the gas-phase dissociation HfI(NMe2)3 → HfI(NMe2)2 + NMe2 was studied in ωB97M-V//ωB97X-D3(BJ) (remark: not checked against measurements), where its ΔE_diss(0 K) equals 4.30 eV.

gas-phase SiH2ClI fragmenting into SiHClI and atomic hydrogen was studied in B2GP-PLYP-D3(BJ)//ωB97X-D3(BJ) (remark: not checked against measurements), where its ΔE_diss(0 K) equals 3.68 eV.

the gas-phase dissociation AlH2(nPr) → AlH2 + nPr was studied in ωB97M-V//ωB97X-D3(BJ) (remark: not checked against measurements), where its ΔE_diss(0 K) equals 3.35 eV.

the gas-phase dissociation SnMe(OH)2 → SnMe(OH) + OH was studied in ωB97M-V//ωB97X-D3(BJ) (remark: not checked against measurements), where its ΔE_diss(0 K) equals 2.41 eV.

Within CCSD(T)//ωB97X-D3(BJ), the symmetric cleavage of gas-phase HOCH2CH2OH to give CH2OH + CH2OH (parent molecule: ethylene glycol) (remark: not checked against measurements) is found to have a ΔE_diss(0 K) of 3.60 eV.

Within r2SCAN-D4//ωB97X-D3(BJ), the gas-phase diatomic ZnH dissociating to Zn + H (remark: not checked against measurements) is found to have a ΔE_diss(0 K) of 1.09 eV.

the gas-phase dissociation Nb(O)Me → NbO + CH3 was studied in PBE0-D3(BJ)//ωB97X-D3(BJ) (remark: not checked against measurements), where its ΔE_diss(0 K) equals 2.50 eV.

Within PBE0-D3(BJ)//ωB97X-D3(BJ), the gas-phase dissociation CoEt(CO)3 → CoEt(CO)2 + CO (remark: not checked against measurements) is found to have a ΔE_diss(0 K) of 1.13 eV.

the gas-phase dissociation Ge(NH2)2 → Ge(NH2) + NH2 was studied in CCSD(T)//ωB97X-D3(BJ) (remark: not checked against measurements), where its ΔE_diss(0 K) equals 3.61 eV.

the gas-phase dissociation HfPh(OMe)3 → HfPh(OMe)2 + OCH3 was studied in B2GP-PLYP-D3(BJ)//ωB97X-D3(BJ) (remark: not checked against measurements), where its ΔE_diss(0 K) equals 5.44 eV.

gas-phase SiH(OH) fragmenting into Si(OH) and atomic hydrogen was studied in CCSD(T)//ωB97X-D3(BJ) (remark: not checked against measurements), where its ΔE_diss(0 K) equals 3.15 eV.

Within CCSD(T)//ωB97X-D3(BJ), gas-phase SiFCl2 fragmenting into SiCl2 and atomic fluorine (remark: not checked against measurements) is found to have a ΔE_diss(0 K) of 4.63 eV.

the gas-phase dissociation PtMe3 → PtMe2 + CH3 was studied in PBE0-D3(BJ)//ωB97X-D3(BJ) (remark: not checked against measurements), where its ΔE_diss(0 K) equals 1.31 eV.

the symmetric cleavage of gas-phase B2Cl4 to give BCl2 + BCl2 (parent molecule: diboron tetrachloride) was studied in B2GP-PLYP-D3(BJ)//ωB97X-D3(BJ) (remark: not checked against measurements), where its ΔE_diss(0 K) equals 4.27 eV.

Within B2GP-PLYP-D3(BJ)//ωB97X-D3(BJ), the gas-phase dissociation ZrCl4(SMe2) → ZrCl4 + Me2S (remark: not checked against measurements) is found to have a ΔE_diss(0 K) of 0.88 eV.

Within B2GP-PLYP-D3(BJ)//ωB97X-D3(BJ), gas-phase SiClBrI fragmenting into SiBrI and atomic chlorine (remark: not checked against measurements) is found to have a ΔE_diss(0 K) of 2.91 eV.

Within ωB97M-V//ωB97X-D3(BJ), FeCl(CO)2(g) dissociating to FeCl(CO)(g) and CO(g) (remark: not checked against measurements; a ground state's spin is unsure) is found to have a ΔE_diss(0 K) of 0.75 eV.

Within r2SCAN-D4//ωB97X-D3(BJ), the gas-phase dissociation Sn(NMe2) → Sn + NMe2 (remark: not checked against measurements; an atom's spin-orbit lowering may be too small) is found to have a ΔE_diss(0 K) of 2.44 eV.

the gas-phase dissociation GaMeCl2 → GaCl2 + CH3 was studied in PBE0-D3(BJ)//ωB97X-D3(BJ) (remark: not checked against measurements), where its ΔE_diss(0 K) equals 3.11 eV.

Within PBE0-D3(BJ)//ωB97X-D3(BJ), the gas-phase dissociation MgCp(NCO) → MgCp + NCO (remark: not checked against measurements) is found to have a ΔE_diss(0 K) of 4.72 eV.

gas-phase SiBr2I2 fragmenting into SiBrI2 and atomic bromine was studied in B2GP-PLYP-D3(BJ)//ωB97X-D3(BJ) (remark: not checked against measurements), where its ΔE_diss(0 K) equals 3.59 eV.

Within r2SCAN-D4//ωB97X-D3(BJ), gas-phase WH2Cl4 fragmenting into WHCl4 and atomic hydrogen (remark: not checked against measurements) is found to have a ΔE_diss(0 K) of 2.05 eV.

Within PBE0-D3(BJ)//ωB97X-D3(BJ), the gas-phase dissociation GeMeBr3 → GeMeBr2 + Br (remark: not checked against measurements) is found to have a ΔE_diss(0 K) of 3.32 eV.

the gas-phase dissociation CF3CF2CHF2 → n-C3F7 + H (parent molecule: 1,1,1,2,2,3,3-heptafluoropropane) was studied in r2SCAN-D4//ωB97X-D3(BJ) (remark: not checked against measurements), where its ΔE_diss(0 K) equals 4.08 eV.